With r²SCAN+rVV10 with HSE06 band edges, we obtain for ScRh3(100) (Pm-3m) on top of CdSe(100) (F-43m) (remark: this method failed a lab check: a barrier's change between two metals on one substrate) an n-SBH of 0.395 eV and a p-SBH of 0.996 eV.